With revPBE, we obtain for rock-salt barium telluride (Fm-3m, #225) (under biaxial strain of -1% in the (001) plane) a harmonic mean of the directional hole effective masses of 0.283 mₑ. Calculations on zinc-blende indium phosphide with LDA+SOC yield a harmonic mean of the directional hole effective masses of 0.111 mₑ. In the lab, it shows a hole mass of 0.6 m_e (298 K, density-of-states).